Computed values

Compound  Symmetry  System  experiment  Theory  Result
cubic ordered Cd0.5Zn0.5Ga2O4  F-43m  -  -  PBEsol  me* 0.21 m0
V3GaO6  R3  -  -  PBE  unit cell dimension a 5.951 angstrom; length of lattice vector c 20.54 angstrom; calculated density 2.519 g/cm^3; average nearest-neighbour interatomic distance 1.757 angstrom
orthorhombic GeNiPtSi  Pmn2_1  [010] axis strained uniaxially by -1.5%  -  LDA  unit cell dimension a 3.512 angstrom; b-axis lattice constant 5.402 angstrom; length of lattice vector c 5.830 angstrom; calculated density 10.64 g/cm^3; average nearest-neighbour interatomic distance 2.384 angstrom; shortest bond length from Si to its first coordination sphere 2.365 angstrom
RbNaH2O2  Pm  +1% biaxial strain in the (001) plane  -  PBE  εzz (z normal to the (001) plane) -0.492 %
cubic Sn  Fm-3m  -  Sn (β (white), I41/amd): density 7.31 g/cm³ (293 K)  PBE  unit cell dimension a 4.830 angstrom; calculated density 6.998 g/cm^3; average nearest-neighbour interatomic distance 3.415 angstrom
tetragonal O3W  P4/nmm  -  O3W (P21/c): band gap 2.7 eV (n-type)  HSE06@PBE  calculated band gap 2.20 eV
tetragonal ordered Zr0.5Hf0.5S2  P-4m2  -  -  PW91  cell volume per atom 20.7 A^3/atom
tetragonal AgORb  I4/mmm  initial space group I-4m2  a = 10.025, c = 5.67 Å  r2SCAN  calculated density 4.748 g/cm^3; average nearest-neighbour interatomic distance 2.310 angstrom; unit cell dimension a 10.05 angstrom; length of lattice vector c 5.802 angstrom; smallest separation between any silver atom and another atom 2.052 angstrom